First-principles data

formula & space group & case & method & calculated Eg [eV] & expt. \\
\hline
lithium strontium orthosilicate & I-42m, No. 121 & - & r²SCAN & 5.93 & - \\
GaIn4As3P2 & R3m, No. 160 & - & HSE06 & 0.54 & - \\
strontium orthogermanate & I4/mmm, No. 139 & +2% equibiaxial strain in (001), other strain components zero & RS-DDH & 5.11 & - \\
Ba3Sr3AsP2Br3 & Cm & - & GAM & 1.44 & - \\
CoPdSn2 & P-3m1, No. 164 & - & LDA & 0.00 & - \\
RbAuSeO2 & C2/c, No. 15 & - & DD-RSH-CAM & 3.40 & - \\
AlInGaBAs4 & Pm, No. 6 & at 6 GPa & HSE06 & 1.00 & - \\
wurtzite boron phosphide & - & +3% uniaxial strain parallel to [11-20] & r2SCANh & 1.33 & unstrained BP (adamantine, F-43m): band gap 2.0 eV (300 K) \\
alpha-SnO & P4/nmm & - & rVV10 & 0.37 & band gap 0.7 eV \\
BaRu2GeAs & I4mm, No. 107 & - & HISS & 0.00 & - \\
LaY2In & Pmm2, No. 25 & - & HISS+SOC & 0.00 & - \\
Mg2SrWO6 & C2/m, No. 12 & constrained to the Cd2SrWO6 lattice & LAK & 2.86 & - \\